DFT results

Calculations on Be3CdHg3S7 [R3m] (+1% uniaxial strain along [0001], other dimensions held) with PBEsol (remark: doubtful: the gap is so narrow that the bands may be inverted) yield a mean electron mass of 0.07 m_e.
Calculations on monoclinic H3O4P [Cm] with r2SCAN+D3(BJ) yield a mean electron mass of 0.50 m_e.
With r2SCAN, we obtain for monoclinic Cd4GeO8Si [P2/m] (biaxially strained by +2.4% in the (010) plane, cell otherwise fixed) a mean electron mass of 0.18 m_e.
Calculations on triclinic C2H8ClN5O [P-1] (-1.5% [001] uniaxial strain) with r2SCAN+D3(BJ) (remark: doubtful) yield a mean electron mass of 4.49 m_e.
With rev-vdW-DF2, we obtain for trigonal zirconium tin platinum sulfide (ZrSn2PtS8) [P3m1] a mean electron mass of 0.61 m_e.
Calculations on C17H13F3O5S [P-1] (at 2 GPa) with HISS (remark: doubtful) yield a mean electron mass of 3.17 m_e.
Calculations on monoclinic Br4C6S4 [P2_1/c] with r2SCAN+D3(BJ) yield a mean electron mass of 1.65 m_e.
With TASK, we obtain for HfS3 [P21/m] (+3% uniaxial strain along [100]) a mean electron mass of 0.62 m_e.
With r2SCAN, we obtain for tetragonal potassium indium hydride (K2InH5) [P4/mmm] a mean electron mass of 0.41 m_e.
Calculations on KLaZr2O6 [C2/m] with PBEsol yield a mean electron mass of 0.59 m_e.
With PBEsol, we obtain for rhombohedral Al5As3Ga2P4 [R3m] a mean electron mass of 0.33 m_e.
Calculations on Zr3TiO8 [P-43m] (at 7.5 GPa) with PBEsol (remark: doubtful) yield a mean electron mass of 1.87 m_e.
With r2SCAN, we obtain for cotunnite HfO2 [Pnma] (-3% biaxial strain in the (001) plane) a mean electron mass of 0.87 m_e.
Calculations on orthorhombic Ag2O3Si [P2_12_12_1] (biaxial ε∥ = +0.75%, (001) plane) with r2SCAN yield a mean electron mass of 0.51 m_e.
Calculations on tetragonal cadmium zirconium nitride (CdZrN2) [I4_1/amd] with r2SCAN yield a mean electron mass of 0.23 m_e.
Calculations on orthorhombic BaO3Ti (applied [010]–[100] shear of +1.5%) with revTPSS (remark: doubtful: this method may have relaxed the cell to another structure than the given one) yield a mean electron mass of 0.60 m_e. In the lab, BaO3Ti (P4mm) shows an electron mass of 6.5 m_e (n-type).
Calculations on trigonal BaHfO8Sb2 [P-3m1] with optPBE-vdW yield a mean electron mass of 0.43 m_e.
Calculations on orthorhombic CdCu2GeS4 (-1.6% [001] uniaxial strain) with r2SCAN yield a mean electron mass of 0.15 m_e.
With r2SCAN, we obtain for Ga3Al5PAs7 [Pm] (on the lattice of In3Al5PAs7) a mean electron mass of 0.10 m_e.
Calculations on trigonal barium silver aluminum fluoride (BaAgAlF6) [P312] with mTASK yield a mean electron mass of 0.80 m_e.
Calculations on tetragonal beryllium cadmium telluride (Be4CdTe5) [I-4m2] with PBEsol yield a mean electron mass of 0.37 m_e.
With r2SCAN, we obtain for monoclinic Ge2N8Si3Sn [Pm] a mean electron mass of 0.37 m_e.
With r2SCAN, we obtain for rhombohedral Al2AsIn3P4 [R3m] (remark: doubtful) a mean electron mass of 0.12 m_e.
Calculations on triclinic cesium selenide (CsSe3) [P-1] with EV93 yield a mean electron mass of 1.19 m_e.